First-principles data

rev-vdW-DF2 run on amorphous SiO2 with 4.1 OH per nm², band of the antisymmetric C-H stretch of CH2 bonded to C and N (mixed with the antisymmetric C-H stretch of CH3 bonded to N; one mode per cell) at the reacting site after the step (O)2Hf(NEtMe)2* + H2O → (O)2Hf(NEtMe)(OH)* + HNEtMe (earlier: Hf(NEtMe)4 binds at O-H and loses NEtMe as HNEtMe, then the grafted group loses NEtMe as HNEtMe to another O-H), 1.5 nm² cell (remark: such values missed their lab check in r2SCAN+rVV10; one small patch, and a learned potential made the glass; the product may have lower forms) finished: band position (harmonic approximation) = 2937 cm⁻¹
PBEsol at r2SCAN's lattice run on ferroelectric orthorhombic HfO2, Y-for-Hf substitution adjacent to H at an interstitial site, charge -2, C1 symmetry, local vibrational mode: the 3rd highest of 3 finished: harmonic wavenumber for a supercell of 96 lattice sites with single-k-point sampling = 1074 cm⁻¹
r2SCAN meta-GGA run on zinc-blende Si0.5Ge0.5, B-for-Si substitution adjacent to a Sb-for-Si substitution, an ordered alloy, charge 0, Cs symmetry, local vibrational mode: the 3rd highest of 3 finished: harmonic wavenumber ν̃ = 541 cm⁻¹, harmonic wavenumber for a supercell of 64 lattice sites with single-k-point sampling = 529 cm⁻¹, ω_harm (defect B: ¹¹B → ¹⁰B) = 566 cm⁻¹
RPBE at r2SCAN's lattice run on wurtzite GaN in P63mc, B on Ga's site next to Sc on Ga's site, charge 0, Cs symmetry, local vibrational mode: the 2nd highest of 6 (remark: may lie within the host's longitudinal optical band) finished: harmonic wavenumber ν̃ = 771 cm⁻¹